DFT results

We ran PET-MAD-S 1.6 (machine-learned potential) on B1 Mo2 P1 W2 (P2_1) (under uniaxial strain of +0.5% in the [100] direction) and found that its strain-induced change in total energy is 0.425 meV atom⁻¹ and its σ_uniaxial (tensile > 0) is 1.865 GPa. We ran DFT (PBE) on C2 N3 Nb5 (R-3m) (+0.5% (10-10) biaxial strain) and found that its strain-induced change in total energy is 0.844 meV atom⁻¹ and its average of the two in-plane principal stresses (tension taken as positive) is 2.619 GPa. We ran revPBE on Pb2ZrTiO6 (P4mm) (-3% biaxial strain in the (001) plane) (remark: doubtful: it includes the strain energy of another functional's geometry) and found that its strain-induced change in total energy is 3.924 meV atom⁻¹. When C4 Mo2 Ta1 W1 (P-6m2) (under uniaxial strain of -3% in the [1-100] direction) is calculated with PET-OMat-S (machine-learned potential), the strain-induced change in total energy is 4.750 meV atom⁻¹ and the σ_uniaxial (tensile > 0) is -4.379 GPa. We ran DFT (PBEsol) on Pd1 Pt1 Te4 (P2_1/c) (under uniaxial strain of +2.4% in the [001] direction) and found that its strain-induced change in total energy is 3.031 meV atom⁻¹ and its σ_uniaxial (tensile > 0) is 1.622 GPa. When nickel disilicide (Fm-3m) (+5.4% shear deformation between [001] and [110]) is calculated with PET-OMat-S (machine-learned potential), the strain-induced change in total energy is 5.973 meV atom⁻¹ and the σ_shear is 2.739 GPa. We ran MACE-MPA-0 (machine-learned potential) on rock-salt lutetium bismuthide (under uniaxial strain of +1.6% in the [111] direction) and found that its strain-induced change in total energy is 1.210 meV atom⁻¹ and its σ_uniaxial (tensile > 0) is 0.817 GPa. We ran MACE-MPA-0 (machine-learned potential) on O9 Pb3 Sn2 Ti1 (Pm) (+1.6% (001) biaxial strain, out-of-plane dimension fixed) and found that its strain-induced change in total energy is 5.167 meV atom⁻¹ and its average of the two in-plane principal stresses (tension taken as positive) is 3.530 GPa. We ran PET-OMAD-S (machine-learned potential) on Al2 As1 P1 (P-4m2) (under uniaxial strain of +3% in the [001] direction, other dimensions fixed) and found that its strain-induced change in total energy is 6.599 meV atom⁻¹ and its σ_uniaxial (tensile > 0) is 3.220 GPa. When W3Mo2 (Fmmm) (-3.6% biaxial strain in the (100) plane, other dimensions held) is calculated with PET-OMAD-S (machine-learned potential), the strain-induced change in total energy is 87.62 meV atom⁻¹ and the average of the two in-plane principal stresses (tension taken as positive) is -27.35 GPa. We ran PET-OMat-S (machine-learned potential) on Cl1 Fe1 O3 Sr2 (P4/nmm) (under uniaxial strain of -3% in the [110] direction) and found that its strain-induced change in total energy is 7.557 meV atom⁻¹ and its σ_uniaxial (tensile > 0) is -4.904 GPa. When yttrium orthoaluminate (R32) (-1% (0001) biaxial strain) is calculated with r2SCAN meta-GGA, the strain-induced change in total energy is 2.810 meV atom⁻¹ and the average of the two in-plane principal stresses (tension taken as positive) is -3.759 GPa.